Calculated properties

[DFT-HSE06] (110) Ta3Au surface (P4/mmm, no. 123), d_slab = 4.8 Å: computed band gap = 0.00 eV; vs experiment: bulk Ta3Au (A15, Pm-3n): band gap 0 eV (a metal, no gap)
[DFT-PBEsol] (100) UOSe surface (P4/nmm, no. 129), d_slab = 3.8 Å (remark: doubtful): computed band gap = 0.00 eV